DFT results

* MnO4Zn2 [P4322]: r2SCAN+U shifted to the HSE06 gap optical absorption edge at 1 μm⁻¹ (direct transitions only) 3.39 eV, theoretical optical absorption onset relative to E_g 0.10 eV, optical absorption edge at 10 μm⁻¹ (direct transitions only) 3.79 eV, direct absorption coefficient at 589 nm 0.00 per μm, photovoltaic efficiency limit of a 0.5 μm film from direct optical transitions 1.8 %
* Fe4Al3B2 [P4/mmm]: r²SCAN E_f -0.2 eV per atom
* Ga3Mg2Zn3 [Pmmm]: r²SCAN C11 121 GPa, C12 43.4 GPa, C13 40.9 GPa, C22 117 GPa, C23 39.1 GPa, C33 109 GPa
* CoGeIrO6 [P-31c]: r2SCAN+U electron density-of-states effective mass 2.6 mₑ, conduction band effective density of states N_c at 300 K 1.1e+20 cm⁻³, CB1–CB2 separation within the CBM spin channel 0.00 eV, hole effective mass m_p* 2.5 mₑ, density of states effective mass of holes 2.9 mₑ, effective density of states at the valence band edge at 300 K 1.2e+20 cm⁻³